Computed values

With RPA@r²SCAN, we obtain for AuInSb (space group I4mm) a formation energy of 0.1 eV per atom.
With r²SCAN+rVV10, we obtain for Zn4CoTi5 (space group P4/mmm) a formation energy of -0.2 eV per atom.
With WC, we obtain for AgAlSTe (space group I212121) (remark: doubtful: it includes the strain energy of another functional's geometry) a formation energy of -0.5 eV per atom.
Calculations on Rh3Ti5 (space group P4/mmm) with r²SCAN yield a formation energy of -0.7 eV per atom.
With GGA-PBEsol, we obtain for In3Al4P4As3 (space group R3m) a formation energy of -0.3 eV per atom.
Calculations on Ag2V (space group C2/m) with r²SCAN yield a formation energy of 0.4 eV per atom.
Calculations on Sn2Si4C5Ge (space group Pmm2) with GGA-PBEsol yield a formation energy of 0.3 eV per atom.
Calculations on La4GeAsSe2 (space group Imma) (Imma atomic arrangement with 62% mixed pairs) with MS-PBEl (remark: doubtful: it includes the strain energy of another functional's geometry) yield a formation energy of -1.7 eV per atom.
Calculations on UB12 (space group Fm-3m) with SevenNet-0 (machine-learned potential) yield a formation energy of -0.3 eV per atom. Experimentally, it has a formation enthalpy of -103.5 kcal/mol (298 K).
With RPA@r²SCAN, we obtain for ordered TiTa1.5Nb1.5 (space group Immm) a formation energy of 0.0 eV per atom.
Calculations on VSb3Te8 (space group R-3m) with rev-vdW-DF2 yield a formation energy of -0.1 eV per atom.
With RPA@r²SCAN, we obtain for Nb2CrAg (space group P4/mmm) a formation energy of 0.2 eV per atom.